Computed values

Compound & Space group & System & Method & Theoretical band gap [eV] \\
\hline
BaMg2S3(010) & No. 71 & 12.9 Å film & r²SCAN & 2.20 \\